First-principles data

r2SCAN+D3(BJ) predicts that SnSiS$_2$Se$_2$ [P1, no. 1] has a hole mass (harmonic mean over directions) of 0.563 m_e.

DFT (PBEsol) gives SnGeSeTe [R3m] a hole mass (harmonic mean over directions) of 0.207 m_e.

rSCAN gives GaAl$_4$PAs$_4$ [Cm, no. 8] a hole mass (harmonic mean over directions) of 0.257 m_e.

DFT (PBEsol) predicts that Li$_4$Si$_2$Se$_5$S [Cm, no. 8] has a hole mass (harmonic mean over directions) of 1.031 m_e, a shear modulus (Hill average) of 12.40 GPa, a Young's modulus (Hill average) of 33.06 GPa, a highest zone-centre vibration of the computed cell of 469.0 cm⁻¹, an energy of mixing from Li2SiS3 and Li2SiSe3 in the Cmc21 structure of 5.043 meV/atom and a Poisson's ratio (Hill average) of 0.333.

r2SCAN meta-GGA predicts that RbTl$_3$La$_2$In$_2$O$_8$ [C2/m, no. 12] has a hole mass (harmonic mean over directions) of 1.150 m_e.

LMBJ predicts that Al$_4$Se$_3$S$_3$ [Cm, no. 8] has a hole mass (harmonic mean over directions) of 0.965 m_e.

DFT-LDA predicts that K$_2$HgGeSe$_4$ [I$\bar{4}$2m, no. 121] (remark: doubtful) has a hole mass (harmonic mean over directions) of 1.030 m_e.

mTASK gives BiSb$_3$S$_3$Te$_3$ [Pm, no. 6] a hole mass (harmonic mean over directions) of 0.145 m_e.

GLLB-SC predicts that Mg$_2$CdHgSe$_4$ [Cm, no. 8] has a hole mass (harmonic mean over directions) of 0.452 m_e.

DFT (PBEsol) gives Ba$_2$CaMgCd$_2$P$_2$As$_2$ [Cm, no. 8] a hole mass (harmonic mean over directions) of 0.256 m_e, a shear modulus (Hill average) of 30.85 GPa, a Young's modulus (Hill average) of 77.00 GPa, a highest zone-centre vibration of the computed cell of 270.5 cm⁻¹, an energy of mixing from BaCaCdPAs and BaMgCdPAs in the Cmc21 structure of -1.631 meV/atom and a Poisson's ratio (Hill average) of 0.248.

rVV10 predicts that Sb$_6$S$_4$Te$_5$ [Cm, no. 8] (remark: doubtful: the gap is so narrow that the bands may be inverted) has a hole mass (harmonic mean over directions) of 0.213 m_e.

DFT (PBEsol) predicts that Ba$_3$Se$_2$Po [P$\bar{3}$m1, no. 164] has a hole mass (harmonic mean over directions) of 0.454 m_e, a shear modulus (Hill average) of 20.18 GPa, a Young's modulus (Hill average) of 50.99 GPa, an elastic constant C11 of 61.08 GPa and an elastic constant C12 of 19.57 GPa.

DFT-LDA gives MoZnInF$_6$ [P312, no. 149] a hole mass (harmonic mean over directions) of 4.037 m_e and a largest spin moment on one atom of 2.518 μB.

r2SCAN meta-GGA predicts that SrSn$_2$Se$_3$ [Pmc2$_1$, no. 26] has a hole mass (harmonic mean over directions) of 0.321 m_e.

DFT-LDA gives Cs2SnHgBr6 [R-3] (remark: doubtful: the gap is so narrow that the bands may be inverted) a hole mass (harmonic mean over directions) of 0.429 m_e.

DFT (PBEsol) gives Ca$_3$Bi$_3$As$_2$PSe$_3$ [Cm, no. 8] a hole mass (harmonic mean over directions) of 0.390 m_e, a shear modulus (Hill average) of 34.56 GPa, a Young's modulus (Hill average) of 86.16 GPa, a highest zone-centre vibration of the computed cell of 234.5 cm⁻¹, a Poisson's ratio (Hill average) of 0.246 and a longitudinal speed of sound in a polycrystal of 4.068 km/s.